Compound	Symmetry	Theory	Remark	Mixing energy relative to Zr5Se4 and Zr5S4 in the I4/m structure [meV/atom]
S3 Se1 Zr5	Cm, no. 8	AM05	doubtful: it includes the strain energy of another functional's geometry	1.129
S1 Se3 Zr5	Cm, no. 8	SOGGA11	doubtful: it includes the strain energy of another functional's geometry	2.013